DFT results

| crystal | system | theory | remark | lower limit of log10 of the uptake rate on Ru(0001) over that on HfO2 (150 °C) | lower limit of log10 of the uptake rate on Ru(0001) over that on HfO2 (250 °C) | upper limit of log10 of the uptake rate on Ru(0001) over that on HfO2 (150 °C) | upper limit of log10 of the uptake rate on Ru(0001) over that on HfO2 (250 °C) |
|---|---|---|---|---|---|---|---|
| bare Ru(0001) surface relative to amorphous HfO₂ with 6.7 OH nm⁻² | initial uptake of HfCl4 after the inhibitor C6H6 (100 Pa; a full layer wherever it stays), precursor supplied at 10 Pa | transition-state theory on r2SCAN+rVV10 (no better than guessing on published processes) | this method missed its lab check on sticking probabilities; first steps on ideal surfaces, not a film's selectivity; one patch of a glass that a learned potential made; the limits are for a further step that takes 1 s or no time; this approach missed its lab check on selectivity; uptake on HfO2 may be too high; uptake on Ru(0001) is rough | -12.7 | -13.5 | -6.4 | -6.1 |